formula, symmetry, system, functional, remark, formation energy [eV]
In3Al3P4As2, Cm, "neutral P vacancy (site 3 of 4), 36-atom cell, from the pure elements", WC, doubtful: it includes the strain energy of another functional's geometry, 2.5
HfZrTi2O8, Pm, "neutral O vacancy (site 1 of 8), 24-atom cell, from the pure elements", MACE-MPA-0 (machine-learned potential), doubtful, 6.1